First-principles data

InGaZnO$_{4}$ [P2/m], Pt in an interstitial position (Pt$_\text{i}$), ordered cation arrangement, most stable configuration along its hopping path; r2SCAN (remark: a rival form or path lies close; not checked against measurements); relaxation volume for q = +2, E$_{F}$ at the VBM 25.2 Å^3; relaxation volume (charge state +2, electron reservoir at the CBM) 31.6 Å^3
Ru2Al3 [I4/mmm], O migration by the interstitial mechanism, at the highest saddle for diffusion within the (001) plane, O next to 4 Al and 2 Ru; r2SCAN (remark: rough, from a coarse k-mesh); relaxation volume 7.7 Å^3
cubic diamond (C), substitutional N (NC), energetically preferred configuration in each charge state; HSE06; V$_{rel}$ (q = 0) 1.5 Å^3; formation energy sensitivity to equibiaxial tensile strain in the (001) plane for the defect with charge 0, ∂E$_{form}$/∂ε -78 meV/%; minimum ∂E$_{form}$/∂ε over orientations, uniaxial tension along [110] with lateral relaxation, charge state 0 -119 meV/%; dE_f/dε for uniaxial stress ∥ [110] (ε > 0 in tension, q = 0, max. over orientations) 41 meV/%
polar orthorhombic HfO$_{2}$ [Pca2$_{1}$], Si substituting for Hf (SiHf), energetically preferred configuration in each charge state; HSE06 (remark: not checked against measurements); relaxation volume for q = +1, E$_{F}$ at the VBM -1.9 Å^3; relaxation volume (charge state +1, electron reservoir at the CBM) -0.5 Å^3
Ag [Fm-3m], Cr on Ag's site; r2SCAN; Ω$_{rel}$ (supercell size: 216 sites) -0.6 Å^3; distance from the point-defect atom to the closest silver atom 2.89 angstrom; Bader charge on the Cr point-defect atom 0.75 e; on-site magnetic moment of the Cr point defect, component along the net moment of the supercell 4.04 μB
diamond cubic Si, B–C complex (B$_\text{Si}$–C$_\text{i}$), energetically preferred configuration in each charge state; HSE06; relaxation volume for q = -1, E$_{F}$ at the VBM -3.9 Å^3; relaxation volume (charge state -1, electron reservoir at the CBM) -1.0 Å^3; lower bound over defect orientations of the formation energy change per unit tensile biaxial strain in the (001) plane, charge -1, Fermi level at VBM -61 meV/%; upper bound over defect orientations of the formation energy change per unit tensile biaxial strain in the (001) plane, charge -1, Fermi level at VBM 212 meV/%; dE_f/dε for uniaxial stress ∥ [110] (ε > 0 in tension, q = -1, E$_{F}$ = E$_{VBM}$, min. over orientations) -29 meV/%; upper limit over orientations of the formation energy vs. tensile strain slope, uniaxial stress along [110], charge -1, Fermi energy at the valence band edge 123 meV/%
4H-SiC [P6$_{3}$mc], Ag in an interstitial position (Ag$_\text{i}$), energetically preferred configuration in each charge state; r2SCAN (remark: not checked against measurements); relaxation volume for q = +1, E$_{F}$ at the VBM 19.1 Å^3; relaxation volume (charge state +1, electron reservoir at the CBM) 19.4 Å^3; change in formation energy per unit tensile biaxial strain in the (001) plane for charge state +1 with the Fermi level at the valence band maximum -548 meV/%; first derivative of the defect formation energy with respect to tensile strain, [100] uniaxial stress, q = +1, Fermi level pinned at the top of the valence band -219 meV/%
hcp Ru, B in an interstitial position (B$_\text{i}$), minimum-energy geometry along the jump path; PBEsol (remark: this method missed its lab check); relaxation volume 8.6 Å^3
zinc-blende SiGe [F-43m], interstitial C, an ordered alloy, in its lowest form at each charge; DD-r²SCAN (remark: not checked against measurements); relaxation volume for q = +1, E$_{F}$ at the VBM 11.0 Å^3; relaxation volume (charge state +1, electron reservoir at the CBM) 8.4 Å^3; lower bound over defect orientations of the formation energy change per unit tensile biaxial strain in the (001) plane, charge +1, Fermi level at VBM -155 meV/%; upper bound over defect orientations of the formation energy change per unit tensile biaxial strain in the (001) plane, charge +1, Fermi level at VBM 76 meV/%; dE_f/dε for uniaxial stress ∥ [110] (ε > 0 in tension, q = +1, E$_{F}$ = E$_{VBM}$, min. over orientations) -75 meV/%; upper limit over orientations of the formation energy vs. tensile strain slope, uniaxial stress along [110], charge +1, Fermi energy at the valence band edge 95 meV/%
cubic AlAs, vacancy–H complex (V$_\text{As}$–H$_\text{i}$), energetically preferred configuration in each charge state; r2SCAN (remark: not checked against measurements); V$_{rel}$ (q = 0) -16.7 Å^3; lowest (most negative or least positive) strain derivative of the formation energy among defect orientations, (001) biaxial tension, q = 0 3 meV/%; max. slope of formation energy vs. (001) biaxial tensile strain across orientational variants of the defect, charge 0 241 meV/%; minimum ∂E$_{form}$/∂ε over orientations, uniaxial tension along [110] with lateral relaxation, charge state 0 2 meV/%; dE_f/dε for uniaxial stress ∥ [110] (ε > 0 in tension, q = 0, max. over orientations) 128 meV/%
w-AlN, Si substituting for Al (SiAl), energetically preferred configuration in each charge state; r2SCAN (remark: not checked against measurements); relaxation volume for q = +1, E$_{F}$ at the VBM -3.2 Å^3; relaxation volume (charge state +1, electron reservoir at the CBM) 3.5 Å^3; change in formation energy per unit tensile biaxial strain in the (001) plane for charge state +1 with the Fermi level at the valence band maximum 172 meV/%; first derivative of the defect formation energy with respect to tensile strain, [100] uniaxial stress, q = +1, Fermi level pinned at the top of the valence band 61 meV/%
monoclinic ZrO2 [P21/c], Cl on O's site next to interstitial H, in its lowest form at each charge; r2SCAN (remark: not checked against measurements); relaxation volume for q = +2, E$_{F}$ at the VBM 2.2 Å^3; relaxation volume (charge state +2, electron reservoir at the CBM) 2.5 Å^3; change in formation energy per unit tensile biaxial strain in the (001) plane for charge state +2 with the Fermi level at the valence band maximum -226 meV/%; first derivative of the defect formation energy with respect to tensile strain, [100] uniaxial stress, q = +2, Fermi level pinned at the top of the valence band 54 meV/%
α-quartz SiO2 [P3221], F on O's site next to a vacancy of Si, in its lowest form at each charge; r2SCAN (remark: not checked against measurements); relaxation volume for q = +1, E$_{F}$ at the VBM -5.8 Å^3; relaxation volume (charge state +1, electron reservoir at the CBM) 9.1 Å^3; change in formation energy per unit tensile biaxial strain in the (001) plane for charge state +1 with the Fermi level at the valence band maximum 52 meV/%; dE_f/dε for uniaxial stress ∥ [100] (ε > 0 in tension, q = +1, E$_{F}$ = E$_{VBM}$, min. over orientations) -61 meV/%; upper limit over orientations of the formation energy vs. tensile strain slope, uniaxial stress along [100], charge +1, Fermi energy at the valence band edge 110 meV/%
zinc-blende GaP [F-43m], Zn on Ga's site, in its lowest form at each charge; DD-r²SCAN (remark: not checked against measurements); relaxation volume for q = -1, E$_{F}$ at the VBM -0.8 Å^3; relaxation volume (charge state -1, electron reservoir at the CBM) 2.1 Å^3; change in formation energy per unit tensile biaxial strain in the (001) plane for charge state -1 with the Fermi level at the valence band maximum 5 meV/%; first derivative of the defect formation energy with respect to tensile strain, [110] uniaxial stress, q = -1, Fermi level pinned at the top of the valence band 3 meV/%
β-Si3N4 [P63/m], C on Si's site next to P on Si's site, in its lowest form at each charge; HSE06 (remark: not checked against measurements); relaxation volume for q = -1, E$_{F}$ at the VBM -5.5 Å^3; relaxation volume (charge state -1, electron reservoir at the CBM) -7.7 Å^3; change in formation energy per unit tensile biaxial strain in the (001) plane for charge state -1 with the Fermi level at the valence band maximum 217 meV/%; dE_f/dε for uniaxial stress ∥ [100] (ε > 0 in tension, q = -1, E$_{F}$ = E$_{VBM}$, min. over orientations) 48 meV/%; upper limit over orientations of the formation energy vs. tensile strain slope, uniaxial stress along [100], charge -1, Fermi energy at the valence band edge 90 meV/%
LiAl [Fd-3m], Al on the Li site (AlLi); r2SCAN; Ω$_{rel}$ (supercell size: 256 sites) 4.4 Å^3; distance from the point-defect atom to the closest aluminum atom 2.73 angstrom; Bader charge on the Al point-defect atom -0.31 e
alpha-Al2O3 [R-3c], P on Al's site, in its lowest form at each charge; HSE06 (remark: not checked against measurements); relaxation volume for q = -1, E$_{F}$ at the VBM 10.3 Å^3; relaxation volume (charge state -1, electron reservoir at the CBM) 2.1 Å^3
B2 NiAl [Pm-3m], Sn on Al's site; RPBE (remark: not checked against measurements); relaxation volume 8.1 Å^3; rate of change of formation energy with (001) in-plane biaxial tensile strain -52 meV/%; slope of defect formation energy vs. axial tensile strain, uniaxial stress in the [100] direction -16 meV/%
Mo$_{3}$Si [Pm-3n], substitutional H (H_Mo) in the off-centre configuration; r2SCAN; Ω$_{rel}$ (supercell size: 216 sites) -4.1 Å^3; distance from the point-defect atom to the closest molybdenum atom 1.88 angstrom; displacement of the H defect atom from its site center 1.36 angstrom; Bader charge on the H point-defect atom -0.40 e
cubic Sc2O3 [Ia-3], vacancy of O next to a vacancy of O, in its lowest form at each charge; r2SCAN (remark: not checked against measurements); relaxation volume for q = -1, E$_{F}$ at the VBM 1.7 Å^3; relaxation volume (charge state -1, electron reservoir at the CBM) 0.4 Å^3
sinoite (Si$_{2}$N$_{2}$O), nitrogen–silicon divacancy (VN–VSi), energetically preferred configuration in each charge state; HSE06 (remark: not checked against measurements); relaxation volume for q = +1, E$_{F}$ at the VBM -16.6 Å^3; relaxation volume (charge state +1, electron reservoir at the CBM) -7.4 Å^3
RuAl [Pm-3m], O in an interstitial position (O$_\text{i}$), lowest-energy site, O coordinated by 2 Al and 4 Ru; r2SCAN (remark: rough, from a coarse k-mesh); relaxation volume 7.8 Å^3
Pd$_{2}$Si [P-62m], Si self-interstitial (Si$_\text{i}$); r2SCAN (remark: the crystal distorts easily, so it may depend on the cell; a host atom left its site as it relaxed; may depend on the cell's size); Ω$_{rel}$ (supercell size: 180 sites) 16.9 Å^3; distance from the point-defect atom to the closest palladium atom 2.35 angstrom; Bader charge on the Si point-defect atom 0.85 e
beta-Ga$_{2}$O$_{3}$, Cu in an interstitial position (Cu$_\text{i}$), minimum-energy geometry along the jump path; PBEsol (remark: not checked against measurements); relaxation volume for q = +1, E$_{F}$ at the VBM 11.4 Å^3; relaxation volume (charge state +1, electron reservoir at the CBM) 18.7 Å^3